First-principles data

* Ba6BiSe2I3 (space group C2/m): r2SCAN+rVV10 field gradient Vzz (Bi) 6.97 ×10²¹ V/m², field gradient's asymmetry (Bi) 0.06, quadrupole coupling size (Bi) 71.2 MHz, highest NQR line (Bi) 11.9 MHz, field gradient Vzz (Se) 2.09 ×10²¹ V/m², field gradient's asymmetry (Se) 0.06